Simulation summary

HSE run on m-hafnium oxide, Ni replacing Hf (Ni_Hf), net spin moment: 1 μB for charge -1, 2 μB for charge -2 (remark: the spin is unsure; such barriers missed their lab check, and real ones can be far lower) finished: classical capture barrier from the configuration-coordinate curves (electron capture at charge -1) = 1.77 eV, Marcus capture barrier (electron capture at charge -1) = 2.07 eV
DD-r2SCAN run on diamond cubic silicon, single vacancy (V_Si), net spin moment: 0 μB for charge +2, 1 μB for charge +1 (remark: the carrier changes its orbital on the way; may be wrong, to judge by measurements; such barriers missed their lab check, and real ones can be far lower) finished: classical capture barrier from the configuration-coordinate curves (hole capture at charge +1) = 0.01 eV, Marcus capture barrier (hole capture at charge +1) = 0.01 eV
HSE run on wurtzite aluminum nitride, N vacancy (V_N), net spin moment: 0 μB for charge -1, 1 μB for charge -2 (remark: the spin is unsure; a lower electronic state was found; the carrier changes its orbital on the way; such barriers missed their lab check, and real ones can be far lower) finished: classical capture barrier from the configuration-coordinate curves (electron capture at charge -1) = 0.18 eV, Marcus capture barrier (electron capture at charge -1) = 0.14 eV
HISS run on monoclinic ZrO2 (space group P21/c), Ru on Zr's site, net spin 0 μB at charge -2 and 1 μB at charge -3 (remark: a lower electronic state was found; one charge is never the lowest (negative U); one vibration describes it poorly; such barriers missed their lab check, and real ones can be far lower) finished: classical capture barrier from the configuration-coordinate curves (electron capture at charge -2) = 1.05 eV
r²SCAN run on alpha-alumina (space group R-3c, No. 167), P replacing Al (P_Al), net spin moment: 0 μB for charge +2, 1 μB for charge +1 (remark: one charge is never the lowest (negative U); from an extrapolated curve; such barriers missed their lab check, and real ones can be far lower) finished: classical capture barrier from the configuration-coordinate curves (electron capture at charge +2) = 0.01 eV, Marcus capture barrier (electron capture at charge +2) = 0.01 eV, Marcus capture barrier (hole capture at charge +1) = 0.20 eV
r²SCAN run on α-quartz silica (space group P3221, No. 154), As replacing O (As_O), net spin moment: 1 μB for charge 0, 0 μB for charge -1 (remark: a lower state was found; such barriers missed their lab check, and real ones can be far lower) finished: classical capture barrier from the configuration-coordinate curves (electron capture at charge 0) = 0.54 eV, Marcus capture barrier (electron capture at charge 0) = 0.50 eV
HSE run on InGaZnO4 (space group P2/m), Al on Zn's site next to a vacancy of O, with its cations ordered, on the O site with 3 In + 1 Zn neighbours at a mean 2.12 Å, net spin 0 μB at charge +3 and 1 μB at charge +2 (remark: one charge is never the lowest (negative U); the pair isn't bound at some charges; such barriers missed their lab check, and real ones can be far lower) finished: classical capture barrier from the configuration-coordinate curves (hole capture at charge +2) = 0.58 eV
DD-r2SCAN run on ordered Hf0.5Zr0.5O2 (space group Pc, No. 7), Pt replacing Hf (Pt_Hf), net spin moment: 0 μB for charge -2, 1 μB for charge -3, metastable defect configuration for charge -2 (remark: it has rearranged away from the named sites; one charge is never the lowest (negative U); the host also self-traps holes; such barriers missed their lab check, and real ones can be far lower) finished: classical capture barrier from the configuration-coordinate curves (hole capture at charge -3) = 2.10 eV, Marcus capture barrier (hole capture at charge -3) = 0.95 eV
HISS run on β-Si3N4 (space group P63/m), Mg on Si's site next to a vacancy of N, on the N site with 3 Si neighbours at a mean 1.73 Å, net spin 0 μB at charge -1 and 1 μB at charge -2 (remark: such barriers missed their lab check, and real ones can be far lower) finished: classical capture barrier from the configuration-coordinate curves (electron capture at charge -1) = 0.10 eV, Marcus capture barrier (electron capture at charge -1) = 0.11 eV
HISS run on diamond-cubic germanium (space group Fd-3m, No. 227), Pt at a substitutional site (Pt_Ge), net spin moment: 1 μB for charge -1, 0 μB for charge -2 (remark: the spin is unsure; the carrier changes its orbital on the way; such barriers missed their lab check, and real ones can be far lower) finished: classical capture barrier from the configuration-coordinate curves (electron capture at charge -1) = 0.02 eV, Marcus capture barrier (electron capture at charge -1) = 0.01 eV, Marcus capture barrier (hole capture at charge -2) = 0.84 eV
DD-r2SCAN run on wurtzite ZnO (space group P63mc), Ag on Zn's site, net spin 1 μB at charge 0 and 0 μB at charge -1 (remark: such barriers missed their lab check, and real ones can be far lower) finished: classical capture barrier from the configuration-coordinate curves (electron capture at charge 0) = 0.29 eV, Marcus capture barrier (electron capture at charge 0) = 0.36 eV, Marcus capture barrier (hole capture at charge -1) = 0.17 eV
HISS run on α-gallium nitride, Ge replacing N (Ge_N), net spin moment: 0 μB for charge +5, 1 μB for charge +4, metastable defect configuration for charge +5 (remark: it has rearranged away from the named sites; the same atoms are lower as another defect; one charge is never the lowest (negative U); an unsure charge correction; such barriers missed their lab check, and real ones can be far lower) finished: classical capture barrier from the configuration-coordinate curves (hole capture at charge +4) = 0.07 eV, Marcus capture barrier (hole capture at charge +4) = 0.07 eV